{"compound": "Ba₃GaN₃H₂", "space_group": "P2₁", "method": "Meep, on r2SCAN with the gap of HSE06", "wire grid polarizer contrast ratio at 193 nm [dB]": 35.0, "WGP transmission T (λ = 193 nm) [%]": 27}
{"compound": "CdZnSn₂Sb₄ (cadmium zinc tin antimonide)", "space_group": "I4̄", "method": "Meep, on r2SCAN+rVV10 with the gap of HSE06", "wire grid polarizer contrast ratio at 193 nm [dB]": 12.6, "WGP transmission T (λ = 193 nm) [%]": 30}
{"compound": "AgPb₂IO₆", "space_group": "Pa3̄", "system": "gap: HSE06, wavelength: 193, period: 100, width: 30, height: 150", "method": "Meep, on r2SCAN+U with the gap of HSE06", "wire grid polarizer contrast ratio at 193 nm [dB]": 32.1, "WGP transmission T (λ = 193 nm) [%]": 26}
{"compound": "Ni4Nb2O9", "space_group": "P-3c1", "method": "Meep, on r2SCAN+U with the gap of HSE06", "wire grid polarizer contrast ratio at 193 nm [dB]": 43.0, "WGP transmission T (λ = 193 nm) [%]": 27}
{"compound": "KBiO₂ (potassium bismuth oxide)", "space_group": "C2/c", "method": "Meep, on r2SCAN+rVV10 with the gap of HSE06", "wire grid polarizer contrast ratio at 193 nm [dB]": 36.4, "WGP transmission T (λ = 193 nm) [%]": 28}
{"compound": "ilmenite-type TiSnO₃", "system": "gap: HSE06, wavelength: 193, period: 100, width: 30, height: 150", "method": "Meep, on r2SCAN with the gap of HSE06", "wire grid polarizer contrast ratio at 193 nm [dB]": 27.2, "WGP transmission T (λ = 193 nm) [%]": 28}
{"compound": "Mn₂CrTi₂O₈ (manganese chromium titanium oxide)", "space_group": "P1", "method": "Meep, on r2SCAN+U with the gap of HSE06", "wire grid polarizer contrast ratio at 193 nm [dB]": 42.4, "WGP transmission T (λ = 193 nm) [%]": 26}
{"compound": "BaLa₂S₂F₄", "space_group": "I4/mmm", "method": "Meep, on r2SCAN with the gap of HSE06", "wire grid polarizer contrast ratio at 193 nm [dB]": 30.2, "WGP transmission T (λ = 193 nm) [%]": 28}
{"compound": "MgHfTe2Br2", "space_group": "P-3m1", "system": "gap: HSE06, wavelength: 193, period: 100, width: 30, height: 150", "method": "Meep, on r2SCAN+D4", "wire grid polarizer contrast ratio at 193 nm [dB]": 34.0, "WGP transmission T (λ = 193 nm) [%]": 30}
{"compound": "intermetallic RuBe₃", "space_group": "I4/mmm", "system": "gap: HSE06, wavelength: 193, period: 100, width: 30, height: 150", "method": "Meep, on r2SCAN", "wire grid polarizer contrast ratio at 193 nm [dB]": 25.2, "WGP transmission T (λ = 193 nm) [%]": 30}
{"compound": "YBr₂ (yttrium bromide)", "space_group": "I4/mmm", "system": "gap: HSE06, wavelength: 193, period: 100, width: 30, height: 150", "method": "Meep, on r2SCAN", "wire grid polarizer contrast ratio at 193 nm [dB]": 38.9, "WGP transmission T (λ = 193 nm) [%]": 18}
{"compound": "Ni₂MnS₃ (nickel manganese sulfide)", "space_group": "P6₃/mmc", "method": "Meep, on r2SCAN with the gap of HSE06", "wire grid polarizer contrast ratio at 193 nm [dB]": 35.9, "WGP transmission T (λ = 193 nm) [%]": 25}
{"compound": "Ca₂TeBrCl", "space_group": "R3m", "method": "Meep, on r2SCAN with the gap of HSE06", "wire grid polarizer contrast ratio at 193 nm [dB]": 34.5, "WGP transmission T (λ = 193 nm) [%]": 26}
{"compound": "CuTaO3", "space_group": "R-3c", "method": "Meep, on r2SCAN+U with the gap of HSE06", "wire grid polarizer contrast ratio at 193 nm [dB]": 33.9, "WGP transmission T (λ = 193 nm) [%]": 24}
{"compound": "Mg₃Nb₂N₅ (magnesium niobium nitride)", "space_group": "C2/m", "method": "Meep, on r2SCAN", "wire grid polarizer contrast ratio at 193 nm [dB]": 38.7, "WGP transmission T (λ = 193 nm) [%]": 25}
{"compound": "ReBr₃ (rhenium bromide)", "space_group": "R3̄m", "method": "Meep, on r2SCAN with the gap of HSE06", "wire grid polarizer contrast ratio at 193 nm [dB]": 24.0, "WGP transmission T (λ = 193 nm) [%]": 30}
{"compound": "Ni₂FeS₃ (nickel iron sulfide)", "space_group": "Pmmn", "system": "gap: HSE06, wavelength: 193, period: 100, width: 30, height: 150", "method": "Meep, on r2SCAN", "wire grid polarizer contrast ratio at 193 nm [dB]": 26.7, "WGP transmission T (λ = 193 nm) [%]": 28}
{"compound": "cubic LaAlO3", "space_group": "Pm-3m", "method": "Meep, on r2SCAN with the gap of HSE06", "wire grid polarizer contrast ratio at 193 nm [dB]": 13.6, "WGP transmission T (λ = 193 nm) [%]": 26}
{"compound": "Ca₃GeSe₄", "space_group": "R3̄m", "method": "Meep, on r2SCAN+rVV10 with the gap of HSE06", "wire grid polarizer contrast ratio at 193 nm [dB]": 16.2, "WGP transmission T (λ = 193 nm) [%]": 27}
{"compound": "GaVO₄ (gallium vanadium oxide)", "space_group": "P2/c", "system": "gap: HSE06, wavelength: 193, period: 100, width: 30, height: 150", "method": "Meep, on r2SCAN with the gap of HSE06", "wire grid polarizer contrast ratio at 193 nm [dB]": 51.9, "WGP transmission T (λ = 193 nm) [%]": 28}
{"compound": "Sc4Ga4Ti7GeNb4Sb4O48", "space_group": "Cm", "method": "Meep, on r2SCAN with the gap of HSE06", "wire grid polarizer contrast ratio at 193 nm [dB]": 53.8, "WGP transmission T (λ = 193 nm) [%]": 28}
{"compound": "GaHfNbO₆ (gallium hafnium niobium oxide)", "space_group": "P2₁/c", "method": "Meep, on r2SCAN with the gap of HSE06", "wire grid polarizer contrast ratio at 193 nm [dB]": 37.7, "WGP transmission T (λ = 193 nm) [%]": 18}
{"compound": "gamma-CuI", "system": "gap: HSE06, wavelength: 193, period: 100, width: 30, height: 150", "method": "an index that was given by hand", "remark": "with an index that was given by hand", "wire grid polarizer contrast ratio at 193 nm [dB]": 37.2, "WGP transmission T (λ = 193 nm) [%]": 23, "193 nm refractive index (RI) of the film": 2.58, "film extinction coefficient at 193 nm": 1.17}
{"compound": "Na₂ZrS₃ (sodium zirconium sulfide)", "space_group": "C2/m", "system": "gap: HSE06, wavelength: 193, period: 100, width: 30, height: 150", "method": "Meep, on r2SCAN with the gap of HSE06", "wire grid polarizer contrast ratio at 193 nm [dB]": 26.6, "WGP transmission T (λ = 193 nm) [%]": 28}